DFT results

According to HSE06, the Al_{Si}–B_{Si} pair in diamond cubic Si (space group Fd3̄m, #227) (charge -1, spin 1/2, about C3v symmetry, nucleus: Si with 4 Si at 2.36 to 2.37 Å, 6.44 Å from the atom with the most spin, mean of 3 alike) (remark: probably depends on the cell's size) has a local spin population from Voronoi analysis of 0.011 electrons and a l = 1 component of the spin population in the atom's PAW sphere of 0.005 electrons.